Relaxed structures from a DFT study of Pd at the Σ7 (111) twist grain boundary in fcc Cu

They can include metastable forms and reference structures, such as a clean host or a free molecule. Learned potentials proposed many of the starting structures, and made any amorphous part.

A periodic cell (Cu272Pd), relaxed in r2SCAN with the first 42 atoms held:
273
Lattice="10.0342 5.7932 0 -10.0342 5.7932 0 0.9193 1.8469 27.0566" pbc="T T T"
Cu -2.649 2.04 0.041
Cu -4.966 2.892 0.038
Cu 1.723 2.892 0.038
Cu -0.711 3.716 0.015
Cu 5.978 3.716 0.015
Cu -7.898 6.226 0.034
Cu -1.209 6.226 0.034
Cu 5.481 6.226 0.034
Cu -5.994 7.833 0.041
Cu 0.696 7.833 0.041
Cu -1.621 8.685 0.038
Cu 2.634 9.509 0.015
Cu -0.296 1.278 0.087
Cu -3.052 4.601 0.088
Cu 3.637 4.601 0.088
Cu -5.489 5.315 0.107
Cu 1.201 5.315 0.107
Cu 7.89 5.315 0.107
Cu -3.64 7.071 0.087
Cu 3.049 7.071 0.087
Cu 0.293 10.394 0.088
Cu 1.228 2.668 24.914
Cu -2.705 5.989 24.91
Cu 3.984 5.988 24.91
Cu -4.551 7.746 24.891
Cu 2.138 7.746 24.891
Cu 8.828 7.746 24.891
Cu -2.117 8.461 24.914
Cu 4.572 8.461 24.914
Cu 0.64 11.782 24.91
Cu 3.565 3.552 24.982
Cu -0.69 4.374 24.962
Cu -5.063 5.232 24.956
Cu 1.626 5.232 24.956
Cu -6.964 6.836 24.963
Cu -0.274 6.836 24.963
Cu 6.415 6.836 24.963
Cu 0.22 9.345 24.982
Cu 6.91 9.345 24.982
Cu -4.034 10.167 24.962
Cu 2.655 10.167 24.962
Cu -1.718 11.024 24.956
Cu 2.633 1.784 2.118
Cu 0.25 2.63 2.11
Cu -2.137 3.434 2.106
Cu 4.552 3.433 2.109
Cu -4.52 4.264 2.132
Cu 2.169 4.262 2.133
Cu -6.939 5.095 2.113
Cu -0.248 5.097 2.113
Cu 6.441 5.095 2.116
Cu -9.316 5.941 2.128
Cu -2.624 5.942 2.129
Cu 4.065 5.94 2.129
Cu -5.021 6.749 2.131
Cu 1.669 6.748 2.131
Cu 8.358 6.748 2.134
Cu -0.711 7.578 2.12
Cu 5.979 7.577 2.118
Cu -3.093 8.423 2.111
Cu 3.596 8.423 2.109
Cu 1.207 9.226 2.107
Cu -1.176 10.057 2.135
Cu 1.198 1.513 4.179
Cu -1.188 2.336 4.18
Cu -3.572 3.159 4.18
Cu 3.116 3.156 4.183
Cu -5.967 3.992 4.177
Cu 0.722 3.993 4.179
Cu -1.668 4.818 4.176
Cu 5.02 4.816 4.181
Cu -4.054 5.646 4.185
Cu 2.635 5.642 4.186
Cu 9.323 5.645 4.191
Cu -6.449 6.471 4.18
Cu 0.244 6.471 4.184
Cu 6.931 6.47 4.186
Cu -2.144 7.306 4.184
Cu 4.546 7.304 4.179
Cu -4.53 8.128 4.181
Cu 2.159 8.127 4.176
Cu -0.228 8.952 4.185
Cu -2.622 9.786 4.184
Cu 1.673 10.609 4.175
Cu -0.238 1.231 6.244
Cu 1.675 2.883 6.242
Cu -0.712 3.712 6.241
Cu -3.095 4.538 6.237
Cu 3.588 4.531 6.245
Cu -5.489 5.367 6.238
Cu 1.2 5.363 6.245
Cu -7.886 6.197 6.234
Cu -1.187 6.195 6.242
Cu 5.499 6.192 6.245
Cu -3.578 7.022 6.247
Cu 3.11 7.015 6.236
Cu -5.967 7.844 6.247
Cu 0.724 7.847 6.248
Cu 7.41 7.847 6.248
Cu -1.667 8.675 6.248
Cu 5.024 8.674 6.236
Cu -4.058 9.504 6.247
Cu 2.629 9.504 6.234
Cu 0.243 10.329 6.248
Cu 7.889 5.365 6.25
Cu 0.237 2.607 8.307
Cu -2.142 3.43 8.309
Cu 4.541 3.423 8.313
Cu -4.511 4.259 8.275
Cu 2.153 4.251 8.308
Cu -6.939 5.105 8.274
Cu -0.23 5.087 8.306
Cu 6.457 5.087 8.311
Cu -2.614 5.918 8.299
Cu 4.065 5.901 8.3
Cu -5.01 6.739 8.314
Cu 1.677 6.736 8.309
Cu 8.364 6.743 8.314
Cu -7.406 7.571 8.306
Cu -0.708 7.568 8.311
Cu 5.975 7.566 8.312
Cu -3.106 8.399 8.312
Cu 3.577 8.376 8.275
Cu 1.198 9.223 8.314
Cu -1.191 10.046 8.313
Cu 0.71 11.711 8.3
Cu 1.185 1.508 10.36
Cu -1.189 2.328 10.388
Cu -3.547 3.121 10.387
Cu 3.103 3.144 10.386
Cu 0.721 3.98 10.376
Cu -1.651 4.808 10.363
Cu 5.032 4.802 10.364
Cu -4.02 5.644 10.366
Cu 2.631 5.611 10.366
Cu -6.435 6.505 10.381
Cu 0.254 6.458 10.381
Cu 6.952 6.456 10.383
Cu -2.151 7.3 10.362
Cu 4.539 7.253 10.361
Cu -4.537 8.13 10.39
Cu 2.117 8.098 10.39
Cu -0.247 8.929 10.388
Cu -2.623 9.774 10.38
Pd 4.066 9.775 10.38
Cu 1.646 10.617 10.364
Cu -0.717 11.414 10.368
Cu -3.038 4.489 12.415
Cu 3.651 4.492 12.416
Cu -7.875 6.242 12.388
Cu -1.19 6.241 12.391
Cu 5.508 6.235 12.395
Cu -3.619 6.964 12.415
Cu 3.067 6.955 12.41
Cu 9.76 6.955 12.411
Cu 0.299 10.28 12.421
Cu 1.631 2.875 12.46
Cu -0.686 3.723 12.457
Cu 1.22 5.334 12.466
Cu 7.911 5.334 12.47
Cu -5.462 5.351 12.51
Cu 0.714 7.84 12.492
Cu 7.416 7.842 12.492
Cu -5.969 7.85 12.492
Cu -1.715 8.669 12.465
Cu 4.985 8.652 12.506
Cu -4.031 9.516 12.461
Cu 2.64 9.512 12.504
Cu 0.268 1.639 14.65
Cu 2.63 2.392 14.604
Cu -1.742 3.251 14.595
Cu 0.69 4.072 14.574
Cu -3.662 4.956 14.642
Cu 3.028 4.957 14.64
Cu -5.505 6.587 14.613
Cu 1.183 6.577 14.597
Cu 7.876 6.577 14.599
Cu -0.718 8.183 14.607
Cu 5.983 8.181 14.626
Cu -5.089 9.049 14.597
Cu 1.593 9.04 14.615
Cu -2.655 9.867 14.578
Cu 4.036 9.866 14.593
Cu -0.316 10.749 14.646
Cu -1.232 5.673 14.668
Cu 5.457 5.676 14.672
Cu -3.078 7.433 14.654
Cu 3.612 7.434 14.651
Cu 2.114 11.464 14.667
Cu -0.27 2.995 16.673
Cu 2.119 3.798 16.669
Cu -2.188 4.627 16.697
Cu 4.5 4.629 16.698
Cu -6.461 5.461 16.683
Cu 0.229 5.459 16.677
Cu 6.919 5.461 16.679
Cu -4.082 6.303 16.695
Cu 2.606 6.303 16.691
Cu 9.298 6.304 16.692
Cu -8.377 7.113 16.695
Cu -1.689 7.112 16.698
Cu 5 7.113 16.702
Cu -5.996 7.945 16.687
Cu 0.691 7.939 16.689
Cu 7.387 7.941 16.689
Cu -3.616 8.789 16.675
Cu 3.074 8.787 16.681
Cu -1.225 9.591 16.671
Cu 5.466 9.592 16.677
Cu 1.156 10.421 16.702
Cu 1.17 2.709 18.743
Cu -0.738 4.364 18.747
Cu 5.951 4.365 18.747
Cu -5.036 5.191 18.748
Cu 1.654 5.19 18.745
Cu -4.562 7.678 18.749
Cu 2.128 7.677 18.749
Cu 8.819 7.677 18.748
Cu -2.175 8.502 18.744
Cu 4.515 8.502 18.748
Cu -1.69 10.984 18.745
Cu -3.132 3.532 18.753
Cu 3.556 3.533 18.752
Cu -2.65 6.017 18.756
Cu 4.039 6.018 18.756
Cu -6.949 6.844 18.752
Cu -0.26 6.842 18.752
Cu 6.431 6.843 18.753
Cu 0.212 9.324 18.753
Cu 2.606 10.158 18.751
Cu 0.695 11.811 18.755
Cu -1.696 3.26 20.814
Cu 0.698 4.093 20.81
Cu -3.605 4.916 20.818
Cu 3.084 4.916 20.818
Cu -1.218 5.739 20.815
Cu 5.472 5.74 20.815
Cu -5.521 6.575 20.812
Cu 1.168 6.574 20.811
Cu 7.859 6.575 20.811
Cu -3.129 7.4 20.807
Cu 3.56 7.4 20.809
Cu 10.25 7.4 20.808
Cu -7.434 8.228 20.815
Cu -0.745 8.227 20.816
Cu 5.945 8.228 20.817
Cu -5.041 9.054 20.814
Cu 1.648 9.053 20.815
Cu -2.647 9.886 20.81
Cu 4.042 9.887 20.812
Cu -0.26 10.709 20.817
Cu 2.127 11.533 20.815
Cu -0.247 2.997 22.863
Cu 2.135 3.827 22.889
Cu -2.165 4.63 22.887
Cu 4.525 4.63 22.887
Cu 0.217 5.475 22.878
Cu 6.906 5.475 22.878
Cu -4.092 6.305 22.865
Cu 2.597 6.305 22.865
Cu -8.386 7.114 22.869
Cu -1.697 7.113 22.869
Cu 4.993 7.113 22.869
Cu -6.01 7.958 22.883
Cu 0.679 7.957 22.883
Cu 7.369 7.958 22.883
Cu -3.591 8.79 22.862
Cu 3.098 8.79 22.863
Cu -1.21 9.62 22.889
Cu 5.48 9.62 22.89
Cu 1.18 10.423 22.887
Cu 3.561 11.269 22.878
Cu -0.747 12.098 22.865

A periodic cell (Cu272Pd), relaxed in r2SCAN with the first 42 atoms held:
273
Lattice="10.0342 5.7932 0 -10.0342 5.7932 0 0.9193 1.8469 27.0566" pbc="T T T"
Cu -2.649 2.04 0.041
Cu -4.966 2.892 0.038
Cu 1.723 2.892 0.038
Cu -0.711 3.716 0.015
Cu 5.978 3.716 0.015
Cu -7.898 6.226 0.034
Cu -1.209 6.226 0.034
Cu 5.481 6.226 0.034
Cu -5.994 7.833 0.041
Cu 0.696 7.833 0.041
Cu -1.621 8.685 0.038
Cu 2.634 9.509 0.015
Cu -0.296 1.278 0.087
Cu -3.052 4.601 0.088
Cu 3.637 4.601 0.088
Cu -5.489 5.315 0.107
Cu 1.201 5.315 0.107
Cu 7.89 5.315 0.107
Cu -3.64 7.071 0.087
Cu 3.049 7.071 0.087
Cu 0.293 10.394 0.088
Cu 1.228 2.668 24.914
Cu -2.705 5.989 24.91
Cu 3.984 5.988 24.91
Cu -4.551 7.746 24.891
Cu 2.138 7.746 24.891
Cu 8.828 7.746 24.891
Cu -2.117 8.461 24.914
Cu 4.572 8.461 24.914
Cu 0.64 11.782 24.91
Cu 3.565 3.552 24.982
Cu -0.69 4.374 24.962
Cu -5.063 5.232 24.956
Cu 1.626 5.232 24.956
Cu -6.964 6.836 24.963
Cu -0.274 6.836 24.963
Cu 6.415 6.836 24.963
Cu 0.22 9.345 24.982
Cu 6.91 9.345 24.982
Cu -4.034 10.167 24.962
Cu 2.655 10.167 24.962
Cu -1.718 11.024 24.956
Cu 2.634 1.784 2.119
Cu 0.252 2.629 2.11
Cu -2.137 3.432 2.107
Cu 4.552 3.433 2.108
Cu -4.52 4.264 2.133
Cu 2.17 4.263 2.134
Cu -6.939 5.095 2.114
Cu -0.249 5.095 2.113
Cu 6.44 5.095 2.113
Cu -9.314 5.941 2.129
Cu -2.625 5.94 2.129
Cu 4.065 5.94 2.129
Cu -5.021 6.748 2.132
Cu 1.669 6.748 2.132
Cu 8.358 6.748 2.132
Cu -0.711 7.577 2.118
Cu 5.979 7.578 2.118
Cu -3.093 8.423 2.11
Cu 3.596 8.423 2.11
Cu 1.207 9.226 2.107
Cu -1.176 10.056 2.133
Cu 1.201 1.512 4.182
Cu -1.185 2.334 4.177
Cu -3.572 3.159 4.181
Cu 3.117 3.158 4.184
Cu -5.966 3.993 4.18
Cu 0.723 3.991 4.18
Cu -1.669 4.815 4.176
Cu 5.02 4.815 4.179
Cu -4.055 5.645 4.189
Cu 2.635 5.645 4.188
Cu 9.323 5.644 4.187
Cu -6.447 6.469 4.184
Cu 0.242 6.469 4.182
Cu 6.93 6.47 4.181
Cu -2.144 7.305 4.18
Cu 4.546 7.305 4.18
Cu -4.53 8.128 4.18
Cu 2.159 8.128 4.178
Cu -0.228 8.951 4.181
Cu -2.623 9.785 4.18
Cu 1.675 10.609 4.178
Cu -0.233 1.226 6.243
Cu 1.678 2.881 6.246
Cu -0.712 3.708 6.239
Cu -3.1 4.536 6.243
Cu 3.588 4.534 6.246
Cu -5.489 5.364 6.248
Cu 1.201 5.363 6.244
Cu 7.887 5.365 6.244
Cu -7.879 6.191 6.243
Cu -1.191 6.191 6.239
Cu 5.497 6.192 6.241
Cu -3.578 7.022 6.245
Cu 3.112 7.021 6.241
Cu -5.966 7.845 6.247
Cu 0.723 7.845 6.242
Cu 7.412 7.845 6.24
Cu -1.669 8.675 6.241
Cu 5.023 8.676 6.242
Cu -4.058 9.503 6.244
Cu 2.633 9.504 6.24
Cu 0.243 10.328 6.241
Cu 0.239 2.602 8.305
Cu -2.15 3.425 8.303
Cu 4.54 3.427 8.311
Cu -4.533 4.253 8.307
Cu 2.153 4.25 8.31
Cu -6.92 5.086 8.307
Cu -0.234 5.081 8.298
Cu 6.454 5.087 8.305
Cu -2.624 5.913 8.3
Cu 4.063 5.91 8.301
Cu -5.009 6.741 8.312
Cu 1.68 6.738 8.303
Cu 8.368 6.741 8.304
Cu -7.401 7.563 8.309
Cu -0.715 7.565 8.3
Cu 5.979 7.564 8.301
Cu -3.107 8.399 8.308
Cu 3.588 8.399 8.3
Cu 1.197 9.222 8.302
Cu -1.195 10.048 8.301
Cu 0.721 11.703 8.3
Cu -1.666 4.798 10.348
Cu 0.249 6.443 10.349
Cu 4.542 7.29 10.348
Cu 1.188 1.497 10.356
Cu -1.198 2.33 10.377
Cu -3.586 3.131 10.375
Cu 3.103 3.132 10.383
Cu 0.72 3.974 10.374
Cu 5.027 4.808 10.359
Cu -4.051 5.618 10.362
Cu 2.631 5.613 10.363
Cu -6.427 6.461 10.377
Cu 6.952 6.461 10.37
Cu -2.157 7.298 10.357
Cu -4.541 8.124 10.385
Cu 2.17 8.123 10.356
Cu -0.251 8.946 10.353
Cu -2.627 9.775 10.375
Cu 4.072 9.774 10.374
Cu 1.691 10.599 10.358
Cu -0.712 11.419 10.353
Cu -3.053 4.474 12.407
Cu 3.654 4.477 12.413
Cu -1.237 6.195 12.371
Cu 5.52 6.234 12.381
Cu -7.87 6.251 12.387
Cu 3.124 6.931 12.396
Cu -3.632 6.956 12.409
Cu 9.752 6.973 12.401
Cu 0.3 10.344 12.398
Cu 1.631 2.87 12.458
Cu -0.69 3.716 12.452
Cu -5.466 5.334 12.464
Cu 1.232 5.305 12.478
Cu 7.911 5.338 12.462
Cu -5.968 7.842 12.481
Pd 0.72 7.84 12.492
Cu 7.41 7.841 12.477
Cu -1.74 8.669 12.474
Cu 4.979 8.664 12.454
Cu -4.034 9.517 12.455
Cu 2.676 9.54 12.468
Cu 0.267 1.634 14.646
Cu 2.631 2.393 14.601
Cu -1.743 3.254 14.589
Cu 0.688 4.066 14.58
Cu -3.652 4.963 14.636
Cu 3.032 4.955 14.64
Cu -5.503 6.581 14.593
Cu 7.872 6.581 14.591
Cu -3.079 7.435 14.649
Cu 3.605 7.441 14.649
Cu -0.727 8.195 14.649
Cu 5.976 8.189 14.599
Cu -5.089 9.047 14.592
Cu 1.61 9.058 14.635
Cu -2.66 9.874 14.578
Cu 4.044 9.871 14.579
Cu -0.319 10.744 14.643
Cu -1.221 5.681 14.668
Cu 5.452 5.682 14.664
Cu 1.189 6.562 14.654
Cu 2.115 11.472 14.667
Cu -0.272 2.992 16.672
Cu 2.12 3.8 16.669
Cu -2.187 4.628 16.694
Cu 4.504 4.628 16.695
Cu -6.46 5.462 16.677
Cu 0.226 5.455 16.693
Cu 6.916 5.464 16.675
Cu -4.083 6.303 16.689
Cu 2.614 6.301 16.703
Cu 9.295 6.304 16.689
Cu -8.378 7.117 16.694
Cu -1.692 7.112 16.706
Cu 5.002 7.117 16.693
Cu -5.995 7.944 16.68
Cu 0.694 7.944 16.703
Cu 7.383 7.944 16.678
Cu -3.615 8.789 16.673
Cu 3.079 8.79 16.684
Cu -1.229 9.598 16.682
Cu 5.468 9.594 16.668
Cu 1.156 10.427 16.705
Cu 1.17 2.712 18.743
Cu -3.132 3.532 18.749
Cu 3.558 3.533 18.748
Cu 5.953 4.366 18.746
Cu -5.036 5.19 18.744
Cu -6.949 6.845 18.748
Cu 6.431 6.845 18.748
Cu -4.561 7.678 18.744
Cu 8.817 7.678 18.745
Cu -2.176 8.503 18.749
Cu 4.517 8.504 18.746
Cu -1.691 10.987 18.747
Cu -0.74 4.363 18.751
Cu 1.656 5.19 18.752
Cu -2.652 6.016 18.756
Cu 4.043 6.018 18.756
Cu -0.26 6.843 18.759
Cu 2.13 7.678 18.754
Cu 0.212 9.328 18.758
Cu 2.607 10.16 18.752
Cu 0.694 11.815 18.755
Cu -1.697 3.26 20.814
Cu 0.698 4.094 20.812
Cu -3.606 4.915 20.817
Cu 3.087 4.917 20.818
Cu -1.219 5.74 20.817
Cu 5.474 5.74 20.814
Cu -5.521 6.575 20.808
Cu 1.169 6.575 20.814
Cu 7.858 6.576 20.811
Cu -3.13 7.4 20.808
Cu 3.562 7.401 20.809
Cu 10.249 7.403 20.806
Cu -7.433 8.229 20.813
Cu -0.745 8.229 20.819
Cu 5.946 8.228 20.816
Cu -5.04 9.054 20.811
Cu 1.649 9.055 20.817
Cu -2.647 9.888 20.811
Cu 4.043 9.887 20.811
Cu -0.26 10.711 20.818
Cu 2.127 11.535 20.815
Cu -0.247 2.998 22.864
Cu 2.136 3.827 22.889
Cu -2.165 4.63 22.887
Cu 4.526 4.63 22.887
Cu 0.217 5.476 22.879
Cu 6.907 5.476 22.878
Cu -4.092 6.305 22.864
Cu 2.598 6.305 22.866
Cu -8.386 7.115 22.868
Cu -1.697 7.113 22.87
Cu 4.993 7.114 22.869
Cu -6.009 7.958 22.881
Cu 0.68 7.958 22.884
Cu 7.369 7.958 22.883
Cu -3.592 8.79 22.862
Cu 3.098 8.791 22.864
Cu -1.21 9.621 22.89
Cu 5.48 9.62 22.89
Cu 1.18 10.424 22.888
Cu 3.562 11.269 22.877
Cu -0.747 12.099 22.864

A periodic cell (Cu272Pd), relaxed in r2SCAN with the first 42 atoms held:
273
Lattice="10.0342 5.7932 0 -10.0342 5.7932 0 0.9193 1.8469 27.0566" pbc="T T T"
Cu -2.649 2.04 0.041
Cu -4.966 2.892 0.038
Cu 1.723 2.892 0.038
Cu -0.711 3.716 0.015
Cu 5.978 3.716 0.015
Cu -7.898 6.226 0.034
Cu -1.209 6.226 0.034
Cu 5.481 6.226 0.034
Cu -5.994 7.833 0.041
Cu 0.696 7.833 0.041
Cu -1.621 8.685 0.038
Cu 2.634 9.509 0.015
Cu -0.296 1.278 0.087
Cu -3.052 4.601 0.088
Cu 3.637 4.601 0.088
Cu -5.489 5.315 0.107
Cu 1.201 5.315 0.107
Cu 7.89 5.315 0.107
Cu -3.64 7.071 0.087
Cu 3.049 7.071 0.087
Cu 0.293 10.394 0.088
Cu 1.228 2.668 24.914
Cu -2.705 5.989 24.91
Cu 3.984 5.988 24.91
Cu -4.551 7.746 24.891
Cu 2.138 7.746 24.891
Cu 8.828 7.746 24.891
Cu -2.117 8.461 24.914
Cu 4.572 8.461 24.914
Cu 0.64 11.782 24.91
Cu 3.565 3.552 24.982
Cu -0.69 4.374 24.962
Cu -5.063 5.232 24.956
Cu 1.626 5.232 24.956
Cu -6.964 6.836 24.963
Cu -0.274 6.836 24.963
Cu 6.415 6.836 24.963
Cu 0.22 9.345 24.982
Cu 6.91 9.345 24.982
Cu -4.034 10.167 24.962
Cu 2.655 10.167 24.962
Cu -1.718 11.024 24.956
Cu 2.633 1.785 2.119
Cu 0.251 2.63 2.11
Cu -2.137 3.433 2.107
Cu 4.552 3.433 2.107
Cu -4.52 4.263 2.133
Cu 2.169 4.263 2.133
Cu -6.939 5.095 2.113
Cu -0.249 5.096 2.114
Cu 6.44 5.095 2.115
Cu -9.315 5.941 2.129
Cu -2.625 5.941 2.129
Cu 4.065 5.94 2.129
Cu -5.02 6.749 2.132
Cu 1.669 6.748 2.132
Cu 8.358 6.748 2.132
Cu -0.711 7.578 2.119
Cu 5.979 7.577 2.119
Cu -3.093 8.423 2.111
Cu 3.596 8.423 2.11
Cu 1.207 9.226 2.107
Cu -1.176 10.057 2.134
Cu 1.199 1.513 4.181
Cu -1.186 2.336 4.178
Cu -3.573 3.159 4.181
Cu 3.116 3.158 4.182
Cu -5.967 3.993 4.179
Cu 0.722 3.993 4.18
Cu -1.669 4.816 4.178
Cu 5.02 4.815 4.179
Cu -4.055 5.645 4.187
Cu 2.634 5.644 4.188
Cu 9.323 5.646 4.188
Cu -6.448 6.47 4.182
Cu 0.242 6.47 4.182
Cu 6.931 6.47 4.184
Cu -2.143 7.305 4.181
Cu 4.545 7.305 4.18
Cu -4.53 8.129 4.179
Cu 2.159 8.128 4.177
Cu -0.229 8.952 4.183
Cu -2.622 9.786 4.183
Cu 1.675 10.61 4.177
Cu -0.236 1.23 6.244
Cu 1.676 2.883 6.243
Cu -0.713 3.712 6.243
Cu -3.1 4.536 6.242
Cu 3.587 4.534 6.245
Cu -5.489 5.365 6.242
Cu 1.199 5.364 6.246
Cu 7.889 5.366 6.249
Cu -7.882 6.194 6.239
Cu -1.189 6.193 6.242
Cu 5.498 6.192 6.241
Cu -3.577 7.022 6.242
Cu 3.11 7.021 6.242
Cu -5.968 7.847 6.244
Cu 0.722 7.846 6.243
Cu 7.412 7.847 6.245
Cu -1.667 8.676 6.246
Cu 5.022 8.675 6.24
Cu -4.058 9.504 6.245
Cu 2.631 9.504 6.238
Cu 0.242 10.33 6.243
Cu 0.237 2.606 8.308
Cu -2.148 3.429 8.308
Cu 4.539 3.428 8.311
Cu -4.534 4.253 8.299
Cu 2.152 4.253 8.308
Cu -6.924 5.089 8.296
Cu -0.233 5.087 8.306
Cu 6.456 5.088 8.307
Cu -2.622 5.913 8.298
Cu 4.063 5.91 8.299
Cu -5.009 6.743 8.304
Cu 1.677 6.739 8.306
Cu 8.367 6.743 8.312
Cu -7.405 7.568 8.304
Cu -0.711 7.566 8.308
Cu 5.976 7.564 8.303
Cu -3.106 8.398 8.308
Cu 3.581 8.397 8.298
Cu 1.193 9.223 8.303
Cu -1.191 10.047 8.309
Cu 0.717 11.708 8.298
Cu -4.048 5.621 10.348
Cu 4.53 7.289 10.348
Cu 4.065 9.773 10.349
Cu 1.679 10.606 10.346
Cu 1.187 1.502 10.358
Cu -1.194 2.33 10.384
Cu -3.582 3.135 10.37
Cu 3.101 3.139 10.381
Cu 0.72 3.98 10.375
Cu -1.66 4.807 10.36
Cu 5.029 4.808 10.36
Cu 2.633 5.617 10.362
Cu -6.434 6.468 10.36
Cu 0.256 6.459 10.376
Cu 6.948 6.462 10.376
Cu -2.156 7.295 10.357
Cu -4.542 8.124 10.383
Cu 2.143 8.118 10.367
Cu -0.242 8.929 10.38
Cu -2.624 9.774 10.373
Cu -0.712 11.412 10.362
Cu -3.047 4.482 12.407
Cu 3.648 4.496 12.412
Cu -5.464 5.352 12.402
Cu -7.869 6.237 12.383
Cu -1.195 6.237 12.387
Cu 5.501 6.24 12.385
Cu -3.621 6.96 12.404
Cu 3.061 6.964 12.401
Cu 9.762 6.953 12.408
Cu 4.981 8.658 12.415
Cu 2.641 9.508 12.398
Cu 0.302 10.281 12.408
Cu 1.629 2.874 12.457
Cu -0.688 3.722 12.454
Cu 1.217 5.334 12.463
Cu 7.909 5.334 12.461
Cu 0.712 7.838 12.473
Cu 7.416 7.842 12.473
Cu -5.973 7.853 12.471
Cu -1.717 8.667 12.455
Cu -4.033 9.519 12.452
Cu 0.255 1.654 14.65
Cu 2.628 2.4 14.602
Cu -1.739 3.257 14.591
Cu 0.691 4.076 14.574
Cu 3.026 4.941 14.643
Cu -3.603 4.984 14.648
Cu -5.491 6.61 14.576
Cu 1.185 6.577 14.592
Cu 7.878 6.58 14.59
Cu -3.07 7.444 14.644
Cu -0.715 8.187 14.599
Cu 5.992 8.164 14.584
Cu -5.087 9.05 14.588
Cu 1.576 9.044 14.572
Cu -2.653 9.869 14.57
Pd 4.035 9.87 14.559
Cu -0.324 10.751 14.635
Cu -1.212 5.683 14.67
Cu 5.465 5.667 14.664
Cu 3.605 7.369 14.661
Cu 2.066 11.514 14.679
Cu -0.27 2.999 16.677
Cu 2.119 3.798 16.674
Cu -2.177 4.631 16.703
Cu 4.503 4.631 16.695
Cu -6.47 5.48 16.702
Cu 0.233 5.461 16.682
Cu 6.922 5.462 16.674
Cu -4.086 6.308 16.688
Cu 2.604 6.294 16.699
Cu 9.3 6.302 16.688
Cu -8.384 7.124 16.705
Cu -1.69 7.115 16.695
Cu 5.007 7.117 16.695
Cu -5.996 7.949 16.679
Cu 0.691 7.94 16.678
Cu 7.389 7.942 16.678
Cu -3.615 8.791 16.67
Cu 3.064 8.77 16.7
Cu -1.225 9.591 16.666
Cu 5.486 9.593 16.696
Cu 1.157 10.416 16.694
Cu 1.17 2.712 18.75
Cu 5.953 4.366 18.745
Cu -0.26 6.844 18.75
Cu 6.433 6.845 18.748
Cu -4.561 7.679 18.744
Cu 8.82 7.677 18.746
Cu -2.175 8.504 18.742
Cu 0.213 9.324 18.748
Cu -1.689 10.984 18.743
Cu -3.127 3.531 18.756
Cu 3.558 3.535 18.75
Cu -0.736 4.366 18.752
Cu -5.034 5.193 18.752
Cu 1.654 5.189 18.751
Cu -2.651 6.019 18.753
Cu 4.042 6.02 18.753
Cu -6.949 6.849 18.756
Cu 2.125 7.674 18.752
Cu 4.517 8.501 18.751
Cu 2.605 10.158 18.754
Cu 0.696 11.809 18.753
Cu -1.695 3.259 20.816
Cu 0.698 4.094 20.815
Cu -3.603 4.916 20.819
Cu 3.086 4.918 20.817
Cu -1.219 5.741 20.814
Cu 5.473 5.741 20.813
Cu -5.52 6.577 20.813
Cu 1.167 6.575 20.813
Cu 7.859 6.575 20.809
Cu -3.129 7.401 20.806
Cu 3.56 7.4 20.809
Cu 10.251 7.399 20.807
Cu -7.432 8.23 20.818
Cu -0.744 8.229 20.814
Cu 5.947 8.227 20.818
Cu -5.04 9.054 20.812
Cu 1.647 9.053 20.816
Cu -2.646 9.887 20.808
Cu 4.043 9.887 20.812
Cu -0.259 10.709 20.815
Cu 2.127 11.534 20.817
Cu -0.246 2.996 22.864
Cu 2.136 3.828 22.89
Cu -2.164 4.63 22.888
Cu 4.526 4.63 22.886
Cu 0.216 5.476 22.879
Cu 6.907 5.476 22.877
Cu -4.091 6.306 22.865
Cu 2.597 6.305 22.866
Cu -8.386 7.114 22.87
Cu -1.697 7.114 22.868
Cu 4.993 7.113 22.869
Cu -6.009 7.959 22.883
Cu 0.679 7.958 22.883
Cu 7.37 7.957 22.883
Cu -3.591 8.791 22.862
Cu 3.098 8.791 22.864
Cu -1.21 9.62 22.888
Cu 5.48 9.62 22.89
Cu 1.18 10.424 22.887
Cu 3.562 11.269 22.878
Cu -0.747 12.098 22.864
